DFT results

- SiGe₅O₁₂ (Cm): DFT (r2SCAN) volume per atom 14 Å³ per atom
- Fe₃CuSb₁₂ (R3̄), neutral copper on the antimony site (CuSb) (next to 1 Cu, 1 Fe and 2 Sb), vs. pure elements, 32 atoms/cell: DFT (r2SCAN) (remark: doubtful) defect formation energy 1.5 eV
- BaPtAl₆ (P4/mmm), neutral barium vacancy (VBa), vs. pure elements, 32 atoms/cell: MS1 (remark: doubtful: it includes the strain energy of another functional's geometry) defect formation energy 3.0 eV
- Ta3Mo (P-1), neutral Ta-on-Mo antisite, 32-atom cell: DFT (r2SCAN) average outward breathing displacement of the defect's nearest neighbours 0.038 Å, greatest distance moved by any host atom 0.047 Å
- ScSH (P-6m2), Y substituting for Sc, 1 in 8: DFT (PBEsol) calculated widest band gap in the vicinity of the Fermi level 0.891 eV, calculated ε(lowest unoccupied) − ε(highest occupied) 0.891 eV
- Rb₂PdH₂ (I4/mmm), (001) slab, 12.7 Å thick film: GW (G0W0@r2SCAN) (remark: doubtful) calculated VBM–CBM gap 1.9 eV
- NbPd₅ (C2/m), platinum atom occupying a palladium lattice site (PtPd) (site 2 of 3), doped with 3.33% platinum: DFT (PBEsol) DOS within ~0.4 eV of EF 0.792 states/eV per atom
- MnFeIrAl (R3m), zinc atom occupying an iridium lattice site (ZnIr), 1 out of 8: DFT (PBEsol) (remark: doubtful) DOS within ~0.4 eV of EF 0.681 states/eV per atom, spin polarization near the Fermi level -0.07 %, total spin magnetic moment of the cell 1.433 μ_B, maximum site-projected spin moment 2.793 μ_B
- IrInO₄ (I4₁md), (110) slab, 9.3 Å thick film: DFT (r2SCAN) conduction band minimum below the vacuum level 6.3 eV
- KAl₂NbO₆ (C2/c), (001) slab, 8.5 Å thick film: hybrid DFT (HSE06) calculated VBM–CBM gap 4.3 eV
- CaMgSbI (R3̄m), sheet, layer number N = 1: PBEsol+D3 electron band mass 0.24 mₑ
- wolframite NiWO₄, (110) slab, 3.5 Å thick film: DFT (PBEsol) (remark: not the ground state) maximum site-projected spin moment 1.443 μ_B
- Sc₃NiZn₂ (Cmmm), (100) slab, 11.6 Å thick film: DFT (r2SCAN) avg. NN distance rNN 2.719 Å, separation of the film's two opposite outermost atomic planes 9.542 Å, shortest interatomic contact 2.564 Å
- Rh₄Pt₅Zn (P4/mmm), (101) slab, 10.8 Å thick film: hybrid DFT (HSE06) vacuum work function 4.8 eV
- PdPt₃Cu₂Al₂ (Fmm2): DFT (PBEsol) K0 210 GPa
- InBi₂Se₄ (R3̄m): HSE06+D3(BJ) (remark: doubtful: it includes the strain energy of another functional's geometry) enthalpy of formation -0.4 eV/atom